Computed values

r²SCAN on HSE06 geometries run on diamond cubic Si, zinc substitutional (Zn_Si), charge -1, spin 1/2, about Cs symmetry, nucleus: Si with 4 Si at 2.36 to 2.37 Å, 3.81 Å from the atom with the most spin, mean of 2 alike (remark: the isotropic part lacks core polarization) finished: isotropic ²⁹Si hyperfine coupling a = -18.7 MHz, axial ²⁹Si hyperfine coupling b (A∥ = a + 2b) = -4.70 MHz
HSE06 hybrid DFT run on 4H-SiC (space group P6₃mc), nitrogen–hydrogen defect pair (N_C–Hᵢ), 4H polytype, charge +1, spin 1/2, on the quasi-cubic site of C, about Cs symmetry, nucleus: Si with 4 C at 1.88 to 1.91 Å and 1 H at 2.00 Å, 2.0 Å from the atom with the most spin (remark: this charge is never the stable one; the isotropic part lacks core polarization) finished: isotropic ²⁹Si hyperfine coupling a = -43.8 MHz, axial ²⁹Si hyperfine coupling b (A∥ = a + 2b) = 0.55 MHz
r²SCAN on HSE06 geometries run on beta-Si₃N₄, carbon–oxygen defect pair (C_Si–O_N), charge -2, spin 1/2, on the N site with 3 Si at a mean 1.74 Å, about C1 symmetry, nucleus: Si with 1 O at 1.64 Å, 3 N at 1.75 to 2.08 Å and 1 C at 1.95 Å, 1.95 Å from the atom with the most spin (remark: the isotropic part lacks core polarization) finished: isotropic ²⁹Si hyperfine coupling a = 41.4 MHz, axial ²⁹Si hyperfine coupling b (A∥ = a + 2b) = 1.98 MHz
PBEsol on HSE06 geometries run on α-quartz SiO₂ (space group P3₂21), technetium-for-silicon substitution (Tc_Si), charge +2, spin 1/2, about C2 symmetry, nucleus: Si with 4 O at 1.58 to 1.74 Å, 3.28 Å from the atom with the most spin, mean of 2 alike (remark: the isotropic part lacks core polarization) finished: isotropic ²⁹Si hyperfine coupling a = -4.27 MHz, axial ²⁹Si hyperfine coupling b (A∥ = a + 2b) = -0.98 MHz